Computed values

[RPBE//rev-vdW-DF2] the reaction CH3CH2OH* → CH2CH2OH* + H* on Rh(111) precovered with 1.9 (Cp) per nm², 1.57 nm² cell: transition-state energy relative to the separately adsorbed products = 0.63 eV
[optB88-vdW//rev-vdW-DF2] reaction SiN(CH3)2* → N(CH3)2* + Si* on Ru/Si-terminated CsCl-type RuSi(110) precovered with 14.4 Si per nm², in-plane cell area 0.97 nm² (remark: the same calculation in rev-vdW-DF2 missed its lab check on clean surfaces' barriers; the surface itself rearranges; an adsorbed state may be short-lived): transition-state energy relative to the separately adsorbed products = 1.01 eV